HSE06+SOC gives CB electrons in orthorhombic LiCaSb (Pnma) a 900 K Seebeck coefficient when doped to 1e+18 carriers per cubic centimeter of -658 μV K⁻¹, a 900 K Seebeck coefficient when doped to 1e+19 carriers per cubic centimeter of -477 μV K⁻¹, a 900 K Seebeck coefficient when doped to 1e+20 carriers per cubic centimeter of -283 μV K⁻¹ and a 900 K Seebeck coefficient when doped to 1e+21 carriers per cubic centimeter of -114 μV K⁻¹.
r2SCAN+SOC predicts that hole-type charge carriers in orthorhombic yttrium orthosilicate (Y$_2$SiO$_5$) (Pnma) has a 900 K Seebeck coefficient when doped to 1e+18 carriers per cubic centimeter of 822 μV K⁻¹, a 900 K Seebeck coefficient when doped to 1e+19 carriers per cubic centimeter of 623 μV K⁻¹, a 900 K Seebeck coefficient when doped to 1e+20 carriers per cubic centimeter of 425 μV K⁻¹ and a 900 K Seebeck coefficient when doped to 1e+21 carriers per cubic centimeter of 223 μV K⁻¹.
HSE06+SOC predicts that CB electrons in cubic zirconium tungstate (P2$_1$3) has a 900 K Seebeck coefficient when doped to 1e+18 carriers per cubic centimeter of -775 μV K⁻¹, a 900 K Seebeck coefficient when doped to 1e+19 carriers per cubic centimeter of -577 μV K⁻¹, a 900 K Seebeck coefficient when doped to 1e+20 carriers per cubic centimeter of -378 μV K⁻¹ and a 900 K Seebeck coefficient when doped to 1e+21 carriers per cubic centimeter of -173 μV K⁻¹.
HSE06+SOC predicts that CB electrons in monoclinic YAl$_7$N$_8$ (Cm) has a 900 K Seebeck coefficient when doped to 1e+18 carriers per cubic centimeter of -481 μV K⁻¹, a 900 K Seebeck coefficient when doped to 1e+19 carriers per cubic centimeter of -286 μV K⁻¹ and a 900 K Seebeck coefficient when doped to 1e+20 carriers per cubic centimeter of -116 μV K⁻¹.
HSE06+SOC gives holes in Cd(OH)Cl (P63mc) a 900 K Seebeck coefficient when doped to 1e+18 carriers per cubic centimeter of 872 μV K⁻¹, a 900 K Seebeck coefficient when doped to 1e+19 carriers per cubic centimeter of 674 μV K⁻¹, a 900 K Seebeck coefficient when doped to 1e+20 carriers per cubic centimeter of 475 μV K⁻¹ and a 900 K Seebeck coefficient when doped to 1e+21 carriers per cubic centimeter of 277 μV K⁻¹.
r2SCAN+SOC predicts that CB electrons in tetragonal Cu$_2$HgSnS$_4$ (I$\bar{4}$2m) (remark: The undoped crystal's own electrons and holes change the coefficient by 10 μV/K or more up to 10¹⁸ per cm³ at 300 K, up to 10¹⁹ at 600 K and up to 10¹⁹ at 900 K, and the second set's often at heavier doping and lower temperature too. Those values hang on the gap, and on giving electrons and holes the same relaxation time. r2SCAN usually makes a gap too narrow. HSE06 gives these bands a gap of 0.70 eV) has a 900 K Seebeck coefficient when doped to 1e+18 carriers per cubic centimeter of -48 μV K⁻¹, a 900 K Seebeck coefficient when doped to 1e+19 carriers per cubic centimeter of -68 μV K⁻¹ and a 900 K Seebeck coefficient when doped to 1e+20 carriers per cubic centimeter of -99 μV K⁻¹.
r2SCAN+SOC predicts that electrons in CsLuW2O8 (P2/c) (remark: The electrons are so heavy that they may hop rather than move in bands, which the calculation assumes) has a 900 K Seebeck coefficient when doped to 1e+18 carriers per cubic centimeter of -774 μV K⁻¹, a 900 K Seebeck coefficient when doped to 1e+19 carriers per cubic centimeter of -575 μV K⁻¹, a 900 K Seebeck coefficient when doped to 1e+20 carriers per cubic centimeter of -376 μV K⁻¹ and a 900 K Seebeck coefficient when doped to 1e+21 carriers per cubic centimeter of -173 μV K⁻¹.
r2SCAN+SOC gives CB electrons in monoclinic Ge$_3$TeSe$_2$ (P2$_1$/m) (remark: The undoped crystal's own electrons and holes change the coefficient by 10 μV/K or more up to 10¹⁸ per cm³ at 300 K, up to 10¹⁹ at 600 K and up to 10²⁰ at 900 K, and the second set's often at heavier doping and lower temperature too. Those values hang on the gap, and on giving electrons and holes the same relaxation time. r2SCAN usually makes a gap too narrow. HSE06 gives these bands a gap of 0.42 eV) a 900 K Seebeck coefficient when doped to 1e+18 carriers per cubic centimeter of -123 μV K⁻¹, a 900 K Seebeck coefficient when doped to 1e+19 carriers per cubic centimeter of -169 μV K⁻¹, a 900 K Seebeck coefficient when doped to 1e+20 carriers per cubic centimeter of -206 μV K⁻¹ and a 900 K Seebeck coefficient when doped to 1e+21 carriers per cubic centimeter of -118 μV K⁻¹.
r2SCAN+SOC gives hole-type charge carriers in tetragonal ordered Hg$_{0.5}$Cd$_{0.25}$Zn$_{0.25}$S (I$\bar{4}$2m) (remark: The undoped crystal's own electrons and holes change the coefficient by 10 μV/K or more up to 10¹⁸ per cm³ at 900 K, and the second set's often at heavier doping and lower temperature too. Those values hang on the gap, and on giving electrons and holes the same relaxation time. r2SCAN usually makes a gap too narrow. HSE06 gives these bands a gap of 1.38 eV) a 900 K Seebeck coefficient when doped to 1e+18 carriers per cubic centimeter of 284 μV K⁻¹, a 900 K Seebeck coefficient when doped to 1e+19 carriers per cubic centimeter of 521 μV K⁻¹, a 900 K Seebeck coefficient when doped to 1e+20 carriers per cubic centimeter of 333 μV K⁻¹ and a 900 K Seebeck coefficient when doped to 1e+21 carriers per cubic centimeter of 156 μV K⁻¹.
HSE06+SOC predicts that holes in tetragonal Na3PS4 (P-421c) has a 900 K Seebeck coefficient when doped to 1e+18 carriers per cubic centimeter of 753 μV K⁻¹, a 900 K Seebeck coefficient when doped to 1e+19 carriers per cubic centimeter of 555 μV K⁻¹, a 900 K Seebeck coefficient when doped to 1e+20 carriers per cubic centimeter of 358 μV K⁻¹ and a 900 K Seebeck coefficient when doped to 1e+21 carriers per cubic centimeter of 168 μV K⁻¹.
HSE06+SOC predicts that holes in Mg6SeS5 (C2/m) has a 900 K Seebeck coefficient when doped to 1e+18 carriers per cubic centimeter of 766 μV K⁻¹, a 900 K Seebeck coefficient when doped to 1e+19 carriers per cubic centimeter of 568 μV K⁻¹, a 900 K Seebeck coefficient when doped to 1e+20 carriers per cubic centimeter of 371 μV K⁻¹ and a 900 K Seebeck coefficient when doped to 1e+21 carriers per cubic centimeter of 183 μV K⁻¹.
r2SCAN+SOC predicts that hole-type charge carriers in triclinic ordered GeSe$_{0.25}$S$_{0.75}$ (P$\bar{1}$) (remark: The undoped crystal's own electrons and holes change the coefficient by 10 μV/K or more up to 10¹⁸ per cm³ at 900 K, and the second set's often at heavier doping and lower temperature too. Those values hang on the gap, and on giving electrons and holes the same relaxation time. r2SCAN usually makes a gap too narrow. HSE06 gives these bands a gap of 1.60 eV) has a 900 K Seebeck coefficient when doped to 1e+18 carriers per cubic centimeter of 682 μV K⁻¹, a 900 K Seebeck coefficient when doped to 1e+19 carriers per cubic centimeter of 506 μV K⁻¹, a 900 K Seebeck coefficient when doped to 1e+20 carriers per cubic centimeter of 313 μV K⁻¹ and a 900 K Seebeck coefficient when doped to 1e+21 carriers per cubic centimeter of 143 μV K⁻¹.
r2SCAN+SOC gives CB electrons in rhombohedral BaPtF (R$\bar{3}$m) (remark: The undoped crystal's own electrons and holes change the coefficient by 10 μV/K or more up to 10¹⁸ per cm³ at 600 K and up to 10¹⁹ at 900 K, and the second set's often at heavier doping and lower temperature too. Those values hang on the gap, and on giving electrons and holes the same relaxation time. r2SCAN usually makes a gap too narrow. HSE06 gives these bands a gap of 0.75 eV) a 900 K Seebeck coefficient when doped to 1e+18 carriers per cubic centimeter of -210 μV K⁻¹, a 900 K Seebeck coefficient when doped to 1e+19 carriers per cubic centimeter of -228 μV K⁻¹ and a 900 K Seebeck coefficient when doped to 1e+20 carriers per cubic centimeter of -143 μV K⁻¹.
HSE06+SOC predicts that hole-type charge carriers in trigonal BaMg$_2$FeH$_8$ (P$\bar{3}$m1) (remark: The holes are so heavy that they may hop rather than move in bands, which the calculation assumes) has a 900 K Seebeck coefficient when doped to 1e+18 carriers per cubic centimeter of 899 μV K⁻¹, a 900 K Seebeck coefficient when doped to 1e+19 carriers per cubic centimeter of 700 μV K⁻¹, a 900 K Seebeck coefficient when doped to 1e+20 carriers per cubic centimeter of 502 μV K⁻¹ and a 900 K Seebeck coefficient when doped to 1e+21 carriers per cubic centimeter of 304 μV K⁻¹.
HSE06+SOC predicts that CB electrons in orthorhombic BaCu$_3$InS$_4$ (Ama2) has a 900 K Seebeck coefficient when doped to 1e+18 carriers per cubic centimeter of -472 μV K⁻¹, a 900 K Seebeck coefficient when doped to 1e+19 carriers per cubic centimeter of -278 μV K⁻¹ and a 900 K Seebeck coefficient when doped to 1e+20 carriers per cubic centimeter of -113 μV K⁻¹.
HSE06+SOC predicts that CB electrons in tetragonal bismuth niobate (BiNbO$_4$) (I4$_1$/a) has a 900 K Seebeck coefficient when doped to 1e+18 carriers per cubic centimeter of -843 μV K⁻¹, a 900 K Seebeck coefficient when doped to 1e+19 carriers per cubic centimeter of -644 μV K⁻¹, a 900 K Seebeck coefficient when doped to 1e+20 carriers per cubic centimeter of -446 μV K⁻¹ and a 900 K Seebeck coefficient when doped to 1e+21 carriers per cubic centimeter of -247 μV K⁻¹.